According to DFT (LDA), wurtzite-type AlN with calcium substituted on 8.33% and titanium on 8.33% of the cation sites ((0001) film, 0% biaxial strain, one Al40Ca4Ti4N48 SQS, single-domain) (remark: not checked against measurements) has an elastic stiffness constant C11 of 331 GPa, an elastic stiffness constant C12 of 145 GPa, an elastic stiffness constant C13 of 124 GPa, an elastic stiffness constant C33 of 283 GPa and an elastic stiffness constant C44 of 98 GPa. At the DFT-r2SCAN level, interstitial O at the asymmetric 77° grain boundary (9 -5 -4 -3)/(-3 8 -5 -7) in hcp Ru (site ranked 73 of 116 from the most stable by a learned potential, 1.09 solute atoms per nm²) shows a shortest oxygen-ruthenium distance of 1.91 Å, a q_Bader(O solute) of -0.98 e and a volume of the Voronoi polyhedron around the O solute of 10.0 Å³. According to DFT-r2SCAN, an In atom (bonded to 5 O and 1 H; to 6 O without the defect; 2.16 Å from the defect) at an O vacancy holding one H (charge +1; as H on metal; the missing O was bonded to 1 In, 1 Ga and 1 Zn; nearest metals Zn at 1.9 Å, Ga at 2.0 Å, In at 2.2 Å, Ga at 2.6 Å and Ga at 2.9 Å) in a-InGaZnO4 (remark: such values missed their lab check, which had only other elements; a learned potential made the glass) has a ¹¹⁵In C_Q of 300 MHz and a η (EFG) of 0.78. At the ωB97M-V//ωB97X-D3(BJ) level, electron-induced heterolytic cleavage of gas-phase Lu(OH) into the Lu cation and the OH anion (remark: not checked against measurements) shows an Eth (thermochemical, 0 K) of 9.57 eV. According to HISS, a dangling bond of N3≡Ga• type near the SiO2 interface with both polar faces of Al0.25Ga0.75N (0.6 Å into the Al0.25Ga0.75N from interface 1, the metal face, (0001), of Al0.25Ga0.75N against SiO2, total charge 0, reaction: Ga• + H2 → Ga-H + H) (remark: one path at one site in one model; the H2 is bound to the site; the released atom ends up bonded, not free; not checked against measurements) has a formation energy of the initial state from the neutral dangling bond and gas-phase H2 of -0.35 eV, an energy at the top of the minimum-energy path relative to the unreacted neutral dangling bond and isolated H2 of 1.03 eV, an EFS relative to neutral DB + H2(g) of -0.27 eV and a reaction energy from isolated reactants to isolated products of 1.07 eV. At the r²SCAN+rVV10 level, the reaction Si-OH + HCl → Si-Cl + H2O of one molecule with one Si-OH bond in OH-containing amorphous SiO2 (OH/Si molar ratio 1/6, cell composition Si36O75H6) (at one 1.62 Å bond picked for a low product, with the attacked Si bonded to 4 O, and the leaving O to 1 H and 1 Si at an angle of 124° to the bond, at the transition state) (remark: the glass is a bond-switching model) shows a net atomic charge on the attacked Si (Bader) of 3.22 e, a leaving O Bader charge of -1.41 e, a net Bader charge on the reacting molecule's Cl of -0.72 e and a QTAIM charge of the transferred H atom of 0.67 e. At the rev-vdW-DF2 level, the surface reaction SiFCH3(a) → SiCH3(a) + F(a) on the Si termination of hexagonal MoSi2(10-11) shows a Si–F distance in the transition state, breaking bond of 1.80 Å, an absolute value of the transition-state imaginary frequency, frozen slab of 78 cm^-1, a net Bader charge on the adsorbate in the activated complex of -0.28 e and a zero-point energy contribution to the forward activation barrier of -0.02 eV. At the PBEsol (partly with r²SCAN force constants) + T-matrix and Boltzmann transport level, Ta on Si's site in diamond cubic Si [Fd-3m] (charge +1, Ta relaxed off the site, no free-carrier scattering) (remark: the same calculation in r2SCAN missed its lab check on dopants that give free carriers; rough, as it's largely extrapolated to long waves; from a small supercell, whose images affect the defect strongly) shows a lattice thermal conductivity (LTC) with 1 × 10^21 defects/cm^3 at T = 300 K of 12.4 W m-1 K-1. At the DFT-r2SCAN level, S on O's site next to interstitial O in alpha-quartz SiO2 [P3221] (charge -2, atom: S with 1 Si at 1.97 Å, part of the defect) shows a net Bader charge on S in the ground state of -1.36 e. At the binary-encounter-Bethe (BEB) theory on Hartree-Fock orbitals with an ωB97M-V threshold level, gaseous Zn(allyl)Cl (name: (allyl)chlorozinc) (remark: not checked against measurements) shows a k_ion (Maxwellian electrons, kBT = 2 eV) of 3.5e-16 m³/s, a k_ion (Maxwellian electrons, kBT = 3 eV) of 2.7e-15 m³/s, a k_ion (Maxwellian electrons, kBT = 5 eV) of 1.8e-14 m³/s and a k_ion (Maxwellian electrons, kBT = 10 eV) of 9e-14 m³/s. At the ωB97X-D3(BJ) level, gaseous GeH3(OtBu)⁻ (doublet, anion of: (tert-butoxy)germane) (remark: the ion is at best metastable) shows a ZPE of 3.940 eV. At the r²SCAN+rVV10 level, a C atom (in C4H9O; bonded to 2 H, O and C) of reacted butanal (turned into C4H9O (with H from the slab, on Si)) on Si0.5Ge0.5(100)-(2×1) with the dangling bond of every dimer atom saturated by one H (adsorbed at an areal density of 0.82/nm²) (remark: one random arrangement of the alloy; other products may be lower) shows a minimum C–H bond length of 1.09 Å, a largest bond length d(C–H) of 1.10 Å, an interatomic distance between bonded C and O atoms of 1.44 Å, a bonded C–C distance of 1.51 Å and a height h above the top non-H atom of the adsorbate-free slab of 1.9 Å.